## gaseous WOCl4(OH2), name: aquatetrachlorooxotungsten
binary-encounter-Bethe (BEB) theory on G0W0 levels//ωB97X-D3(BJ) results
remark: not checked against measurements
electron-impact TICS at 100 eV: 21.4 Å²
electron-impact TICS at 200 eV: 17.0 Å²
electron-impact TICS at 500 eV: 9.98 Å²
electron-impact TICS at 1000 eV: 6.05 Å²

## gaseous VOCl2, name: dichlorooxovanadium
binary-encounter-Bethe (BEB) theory on G0W0 levels//ωB97X-D3(BJ) results
remark: not checked against measurements
electron-impact TICS at 100 eV: 11.1 Å²
electron-impact TICS at 200 eV: 9.01 Å²
electron-impact TICS at 500 eV: 5.42 Å²
electron-impact TICS at 1000 eV: 3.32 Å²

## gaseous GaBr3(C2H4), name: tribromo(ethylene)gallium
binary-encounter-Bethe (BEB) theory on G0W0 levels//ωB97X-D3(BJ) results
remark: not checked against measurements
electron-impact TICS at 100 eV: 19.7 Å²
electron-impact TICS at 200 eV: 15.2 Å²
electron-impact TICS at 500 eV: 8.87 Å²
electron-impact TICS at 1000 eV: 5.41 Å²

## gaseous ZrCl3(OSiH3), name: trichloro(siloxo)zirconium
binary-encounter-Bethe (BEB) theory on G0W0 levels//ωB97X-D3(BJ) results
remark: not checked against measurements
electron-impact TICS at 100 eV: 19.0 Å²
electron-impact TICS at 200 eV: 14.9 Å²
electron-impact TICS at 500 eV: 8.60 Å²
electron-impact TICS at 1000 eV: 5.18 Å²

## gaseous BHMeCl, name: chloro(methyl)borane
binary-encounter-Bethe (BEB) theory on G0W0 levels//ωB97X-D3(BJ) results
remark: not checked against measurements
electron-impact TICS at 100 eV: 8.44 Å²
electron-impact TICS at 200 eV: 6.53 Å²
electron-impact TICS at 500 eV: 3.75 Å²
electron-impact TICS at 1000 eV: 2.25 Å²

## gaseous Si(CF3)3, name: tris(trifluoromethyl)silicon
binary-encounter-Bethe (BEB) theory on G0W0 levels//ωB97X-D3(BJ) results
remark: not checked against measurements
electron-impact TICS at 100 eV: 17.1 Å²
electron-impact TICS at 200 eV: 15.8 Å²
electron-impact TICS at 500 eV: 10.5 Å²
electron-impact TICS at 1000 eV: 6.67 Å²

## gaseous Nb(O)H(OiPr)2, name: hydridodiisopropoxooxoniobium
binary-encounter-Bethe (BEB) theory on Hartree-Fock orbitals with an ωB97M-V threshold results
remark: not checked against measurements
electron-impact TICS at 100 eV: 23.1 Å²
electron-impact TICS at 200 eV: 19.0 Å²
electron-impact TICS at 500 eV: 11.5 Å²
electron-impact TICS at 1000 eV: 7.05 Å²

## gaseous BCl2(OMe), name: dichloro(methoxy)borane
binary-encounter-Bethe (BEB) theory on G0W0 levels//ωB97X-D3(BJ) results
remark: not checked against measurements
electron-impact TICS at 100 eV: 12.4 Å²
electron-impact TICS at 200 eV: 9.84 Å²
electron-impact TICS at 500 eV: 5.78 Å²
electron-impact TICS at 1000 eV: 3.50 Å²